[TM] VRh2 (I4/mmm): formation energy = -0.29 eV/atom
[mBEEF] TiSnPtSe6 (Cm) (remark: doubtful: it includes the strain energy of another functional's geometry): formation energy = -0.59 eV/atom
[TM] Ca2TaO4 (#139): formation energy = -2.85 eV/atom
[RPA@r2SCAN] RbCoS2 (#166) (remark: doubtful: it includes the strain energy of another functional's geometry): formation energy = -0.79 eV/atom